DFT results

| crystal | symmetry | system | functional | remark | EA [eV] | measured |
|---|---|---|---|---|---|---|
| tin disulfide (SnS2) | - | point defect O_S in a sheet, 1/24 substitution | PBEsol | - | 5.23 | - |
| KGaPo2(101) surface | I4/mcm | thickness t = 11.0 Å | HSE06 | - | 3.30 | - |
| O3-NaCoO2 | R-3m | (11-20) surface, 5.8 Å film | r2SCAN | doubtful: the run may have ended in a false, metastable or unconverged electronic or spin state | 4.41 | - |
| BiGaO3 | Pnma | (100) surface, 8.4 Å film | PBEsol+D3(BJ) | - | 3.35 | - |
| Sr2MnO3F(100) surface | P4/nmm | thickness t = 7.6 Å | PBEsol | not the ground state | 3.33 | - |
| KNaCd2Sb2(11-20) surface | P-3m1 | thickness t = 7.2 Å | PBEsol+D3 | - | 3.89 | - |
| LiBaBi(100) surface | P4/nmm | thickness t = 7.5 Å | PBEsol | - | 2.40 | - |
| AgMnO4 | P21/c | (010) surface, 12.5 Å film | vdW-DF2 | - | 6.04 | - |
| MgSnGe2O6 | C2/c | (001) surface, 5.4 Å film | HSE06 | - | 2.39 | - |
| ullmannite-type IrBiSe(001) surface | - | thickness t = 12.6 Å | r2SCAN | - | 4.41 | - |
| RbAgH2Br4(010) surface | I222 | thickness t = 12.1 Å | PBEsol | - | 2.85 | - |
| LiVSe2(11-20) surface | R3m | thickness t = 16.8 Å | HSE06 | - | 4.15 | - |
| calcium hexafluorotitanate (CaTiF6) | Fm-3m | (001) facet, thickness t = 4.1 Å | SOGGA | - | 4.21 | - |
| bialkali antimonide CsK2Sb(110) surface | - | thickness t = 12.1 Å | LDA | - | 2.44 | CsK2Sb (cubic, Fm-3m): electron affinity = 1.1 eV (p-type photocathode) |
| CsAgS3(110) surface | C2/c | thickness t = 10.3 Å | PBEsol+D3 | doubtful: a label or description may not fit the structure that was computed | 3.23 | - |
| LaZnSi(100) surface | I-4m2 | thickness t = 4.2 Å | LDA | - | 2.98 | - |
| gallium niobate (GaNbO4) | P2/c | (001) facet, thickness t = 9.9 Å | r2SCAN+D3(BJ)-ATM | - | 4.17 | - |
| CaP4 | P21/c | (010) surface, 5.2 Å film | LDA | - | 4.63 | - |
| PbCO2Cl(110) surface | C2/m | thickness t = 8.3 Å | LDA | - | 3.91 | - |
| RbSrCl3(001) surface | Pnma | thickness t = 3.8 Å | HISS | - | 1.70 | - |
| gallium(III) selenide (Ga2Se3) | C2/m | sheet, number of layers: 1 | r2SCAN+D3(BJ) | - | 3.83 | - |
| CsTl2NbTe4(001) surface | I-42m | thickness t = 4.5 Å | HSE06 | - | 3.16 | - |
| YPo(10-10) surface | Fm-3m | thickness t = 5.1 Å | r2SCAN | - | 3.26 | - |
| Bi2Te2Se(100) surface | P21/m | thickness t = 12.3 Å | optB86b-vdW | - | 4.72 | - |
| SrGeV2O8(110) surface | C2/m | thickness t = 9.2 Å | PBEsol | - | 5.71 | - |
| InGaSe3 | P21/m | sheet, 1 layer | GAM | doubtful | 4.48 | - |
| CsAuTe2Se(110) surface | C2/c | thickness t = 11.6 Å | PBEsol | - | 3.62 | - |
| YPSe4 | - | point defect Sb_P in a sheet, 1/6 substitution | TASK | - | 4.26 | - |
| SrPb4Se5(010) surface | Immm | thickness t = 12.2 Å | SCAN+rVV10 | - | 3.22 | - |
| strontium metavanadate (SrV2O6) | C2/m | (110) facet, thickness t = 6.7 Å | LDA | - | 4.10 | - |
| BaAu2SnS4(010) surface | I222 | thickness t = 11.5 Å | PBEsol | - | 4.36 | - |
| SrScCuSeTe2(110) surface | Cmcm | thickness t = 4.0 Å | HSE06 | - | 3.50 | - |